Task: estimate the PET-OMat-S (machine-learned potential) result for MgZnTe2O8 (P2).
Answer: lowest optical phonon at the zone centre (negative if imaginary) 121.5 cm⁻¹

Task: estimate the r²SCAN result for Cu3Al (P4/mmm).
Answer: calculated band gap 0.00 eV

Task: estimate the LDA result for GaB2N2P (P3m1).
Answer: lattice constant a 2.983 Å, lattice constant c 7.389 Å, density 4.384 g/cm³ and mean distance to the nearest neighbour 1.640 Å

Task: estimate the PBEsol result for LaCuOSe (P4/nmm) (-0.8% biaxial strain in the (001) plane).
Answer: lowest optical phonon at the zone centre (negative if imaginary) 61.79 cm⁻¹, mean electronic relative permittivity 8.354 and long-wavelength refractive index (mean over directions) 2.890

Q: What does MACE-MPA-0 (machine-learned potential) give for TaCrP2 (P3m1)?
A: The formation energy is -0.02 eV/atom.

Task: estimate the PBE0 result for Mg3SSe2 (I-4m2).
Answer: calculated smallest direct gap 4.471 eV

Task: estimate the RPBE result for niobium digermanide (I4/mmm).
Answer: density of states within about 0.2 eV of the Fermi level 0.315 states/eV per atom and mean Fermi velocity 6.924 10⁵ m/s

Q: What does PBE give for Li2CuClBr2 (P3m1)?
A: The electron effective mass is 0.34 m_e.